orthorhombic HfPdSb (Pnma)
functional: DFT (r2SCAN)
formation energy: -0.62 eV/atom